Calculated properties

compound; space group; functional; effective mass of electrons [mₑ]
KAc2US6; R3; r2SCAN+rVV10; 13.00
CsKSiTeS2; C2/m, #12; r2SCAN+rVV10; 1.10
CrCmO3; Pnma, #62; r2SCAN+U; 1.20
CsCrNpS4; P-1, #2; r2SCAN+rVV10; 1.30
β-MnS; F-43m; r2SCAN; 1.20
Cu2Mg11O13; C2/m, #12; r2SCAN; 4.00
Mg2CdIO6; R3; r2SCAN; 1.10
K2MoI4Cl2; C2/m, #12; r2SCAN+U+rVV10; 1.90
Na2PbO2; Pbcn, #60; r2SCAN; 1.20
Be3WN4; Pmn2_1, #31; r2SCAN; 1.40
Cd2Zn2SF6; Fd-3m, #227; r2SCAN; 0.38
C5H5N3O; P2_1/c, #14; r2SCAN+rVV10; 1.50
BiS2; C2/m, #12; r2SCAN+rVV10; 0.50
GdErO2Br2; P4mm; r2SCAN+rVV10; 45.00
KVOF3; Pnma; r2SCAN+U; 16.00
C16H10O4; P2_1/c, #14; r2SCAN+rVV10; 17.00
GaPaV2O8; Cmmm, #65; r2SCAN; 15.00
LaCuTeS; R-3m, #166; r2SCAN+rVV10; 0.32
La3PtGa5O14; P321, #150; r2SCAN; 5.40
SrTeSe2; Cmc2_1, #36; r2SCAN+rVV10; 0.47
Hg2AsCl; Pmma; r2SCAN+rVV10; 0.11
Ca(AsF3)(AsF6)2; P2_12_12_1, #19; r2SCAN; 3.10
InNbO3; R-3; r2SCAN; 1.50
Li3Mg2TaO6; C2/m, #12; r2SCAN; 1.60
Fe(CO3)(O2); P1; r2SCAN+U+rVV10; 18.00
PuCoSb; F-43m, #216; r2SCAN; 10.00
CsTiPo2; C2/c, #15; r2SCAN+rVV10; 1.60
Rb6O2Se; C2/m, #12; r2SCAN+rVV10; 0.41
Sb2O2(SO4); P2_12_12, #18; r2SCAN+rVV10; 1.10
C10H20CuN2O4; P1, #1; r2SCAN+rVV10; 39.00
Cs5AgPoO2; P4/mmm, #123; r2SCAN+rVV10; 0.64
NbO(AsO4); P4/n, #85; r2SCAN; 0.81